Calculations on rhombohedral Sn$_{10}$Au$_4$Ni [R-3m, rhombohedral] with GGA-PBEsol yield a lowest q = 0 optical phonon frequency ν$_{opt}$ (minus sign if imaginary) of 17.62 cm^-1.